Computed values

formula; space group; functional; remark; result
Ar(111)/MgPdF₆(0001) heterojunction; -; r2SCAN+rVV10 with HSE06 band edges; -; "VBM of Ar relative to MgPdF₆ 0.911 eV; CBM of Ar relative to MgPdF₆ 7.09 eV"
β-Al0.25In0.5Ga1.25O3/β-Al1.25In0.5Ga0.25O3 on β-Al0.75In0.5Ga0.75O3(−201); -; a dielectric-dependent hybrid with spin–orbit coupling; this method failed a lab check: barrier for holes; VBM of β-Al₀.₂₅In₀.₅Ga₁.₂₅O₃ relative to β-Al₁.₂₅In₀.₅Ga₀.₂₅O₃ 0.301 eV
Pd₃Ta/amorphous Al₂O₃ gate stack; -; r²SCAN; "a learned potential made the glass; this method failed a lab check: effective work function on HfO₂"; WF_eff 4.53 eV
RbBr(110)/RbHoSe₂(101̄1) heterojunction; -; r2SCAN+rVV10 with HSE06 band edges; 4f levels left out; "VBM of RbBr relative to RbHoSe₂ -2.14 eV; CBM of RbBr relative to RbHoSe₂ 0.653 eV"
BeSe(110)/InGaZnO₄(112̄0) heterojunction; -; r2SCAN+rVV10 with HSE06 band edges; -; "VBM of BeSe relative to InGaZnO₄ 2.38 eV; CBM of BeSe relative to InGaZnO₄ 2.72 eV"
Sc₅Si₃(101̄0)/HgCdO₂(111̄) interface; -; r2SCAN+rVV10 with HSE06 band edges; this method failed a lab check: a barrier's change between two metals on one substrate; "Schottky barrier height for electrons -0.170 eV; Schottky barrier height for holes 2.02 eV"
ZnGeN₂(010) grown on InGaN₂(010) [wurtzite (10-10)]; -; r2SCAN+rVV10; -; "work of separation (WoS) 2.09 J/m2; shortest interfacial contact distance 1.90 Å; interface dipole 0.398 eV"
Fm-3m CaSe(100) on Fm-3m CaS(100); -; r2SCAN+rVV10; -; "work of separation (WoS) 1.16 J/m2; shortest interfacial contact distance 2.87 Å; interface dipole 0.341 eV"
Zn0.375Cd0.625Se/Zn0.125Cd0.1875Mg0.6875Se on InP(001); -; HSE06 with spin–orbit coupling; -; "CBM of Zn₀.₁₂₅Cd₀.₁₈₇₅Mg₀.₆₈₇₅Se relative to Zn₀.₃₇₅Cd₀.₆₂₅Se 0.681 eV; VBM of Zn₀.₃₇₅Cd₀.₆₂₅Se relative to Zn₀.₁₂₅Cd₀.₁₈₇₅Mg₀.₆₈₇₅Se 0.555 eV; calculated E_g(Zn₀.₃₇₅Cd₀.₆₂₅Se) 1.62 eV; calculated E_g(Zn₀.₁₂₅Cd₀.₁₈₇₅Mg₀.₆₈₇₅Se) 2.85 eV"
Yb₃Si₅(101̄0)/InSiTe₃(0001) interface; -; r2SCAN+rVV10 with HSE06 band edges; this method failed a lab check: a barrier's change between two metals on one substrate; "Schottky barrier height for electrons 0.125 eV; Schottky barrier height for holes 0.748 eV"
In₀.₅Al₀.₃₇₅Ga₀.₁₂₅As/In₀.₁₂₅Ga₀.₈₇₅As₀.₁₂₅Sb₀.₈₇₅ interface on InP(001); -; HSE06 with spin–orbit coupling; -; "CBM of In₀.₁₂₅Ga₀.₈₇₅As₀.₁₂₅Sb₀.₈₇₅ relative to In₀.₅Al₀.₃₇₅Ga₀.₁₂₅As 0.336 eV; VBM of In₀.₅Al₀.₃₇₅Ga₀.₁₂₅As relative to In₀.₁₂₅Ga₀.₈₇₅As₀.₁₂₅Sb₀.₈₇₅ -1.01 eV; calculated E_g(In₀.₅Al₀.₃₇₅Ga₀.₁₂₅As) 1.19 eV; calculated E_g(In₀.₁₂₅Ga₀.₈₇₅As₀.₁₂₅Sb₀.₈₇₅) 0.517 eV"
LiZn(100) grown on ZnF₂(100); -; r2SCAN+rVV10; this method failed a lab check: work of separation; work of separation (WoS) 1.48 J/m2
C₄₉-TiSi₂ contact on CdSe(0001̄); -; r²SCAN; -; specific interfacial energy 0.0812 J/m2
P63/mmc Ti2AlN(0001) on Fm-3m Li3Sb(110), fit 4; -; r2SCAN+rVV10; this method failed a lab check: work of separation; work of separation (WoS) 2.17 J/m2
interface between Ce(001) and CaF₂(110) (fluorite structure); -; r2SCAN+rVV10 with HSE06 band edges; -; Schottky barrier height for electrons 2.39 eV
Pnma YF3(101) on Fd-3m Ge(111); -; r2SCAN+rVV10; -; "work of separation (WoS) 0.610 J/m2; shortest interfacial contact distance 1.89 Å; interface dipole -0.687 eV"
NaCl(100) grown on LaOF(100), lattice match 2; -; r2SCAN+rVV10; -; "work of separation (WoS) 0.702 J/m2; shortest interfacial contact distance 2.38 Å; interface dipole 1.17 eV"
Cu(100)/LiF(100) interface; -; r2SCAN+rVV10 with HSE06 band edges; this method failed a lab check: a barrier's change between two metals on one substrate; "Schottky barrier height for electrons 6.14 eV; Schottky barrier height for holes 5.71 eV"
I4/mcm Mo2B(001) on Fm-3m NaCl(100); -; r2SCAN+rVV10; this method failed a lab check: work of separation; work of separation (WoS) 0.457 J/m2
P4/nmm WO3(001) on Fm-3m KF(100); -; r2SCAN+rVV10 with HSE06 band edges; -; "VBM of WO₃ relative to KF -0.817 eV; CBM of WO₃ relative to KF -7.55 eV"
NaSi2N3; P61; r²SCAN; -; B_0 187 GPa
YbHg(110) grown on AlSb(110); -; r2SCAN+rVV10; this method failed a lab check: work of separation; work of separation (WoS) 1.42 J/m2
Ta₃GeC₂; P6₃/mmc, #194; r²SCAN; -; "modulus of rigidity (G) 114 GPa; E 297 GPa"
ThCr2Si2-type YIr₂Si₂; -; r²SCAN; -; "modulus of rigidity (G) 115 GPa; E 287 GPa"